Formula  Space group  Case  Method  Result
Zr2AgIn  Pmmm  -  HISS  density of states within about 0.2 eV of the Fermi level 0.488 states/eV per atom; mean Fermi velocity 5.900 10⁵ m/s; shear modulus (Hill average) 47.20 GPa; Young's modulus (Hill average) 123.3 GPa; Poisson's ratio (Hill average) 0.306; longitudinal speed of sound in a polycrystal 4.583 km/s
In3Zn2Sn  P4/mmm  -  DFT-LDA  density of states within about 0.2 eV of the Fermi level 0.430 states/eV per atom
MoO2I2  C2/c  at 2 GPa  r2SCAN meta-GGA  density of states within about 0.2 eV of the Fermi level 0.128 states/eV per atom
TaWCN  Pmm2  -  DFT (PBEsol)  density of states within about 0.2 eV of the Fermi level 0.085 states/eV per atom; shear modulus (Hill average) 273.1 GPa; Young's modulus (Hill average) 662.0 GPa; Drude plasma energy (mean over directions) 1.939 eV; resistivity times mean free path, ρλ (mean over directions) 59.26 10⁻¹⁶ Ω m²; Poisson's ratio (Hill average) 0.212